First-principles data

- Sr3Ga2N4 in #15: r2SCAN electronic part of the relative permittivity (ε_el) 5.82, frequency of the lowest Γ-point optical mode 84 cm-1, highest phonon frequency at Γ with the non-analytical term correction 650 cm-1, mean polar phonon frequency 181 cm-1